We ran r2SCAN+rVV10 on C16H10F10KNO [P-1] and found that its 2p-projected electron count per N site in the occupied bands is 3.7, its mean energy of the filled nitrogen 2p states measured from the valence band edge is -3.61 eV, its 1s-projected electron count per H site in the occupied bands is 0.7, its mean energy of the filled hydrogen 1s states measured from the valence band edge is -5.89 eV, its 2p-projected electron count per F site in the occupied bands is 5.0 and its mean energy of the filled fluorine 2p states measured from the valence band edge is -7.25 eV.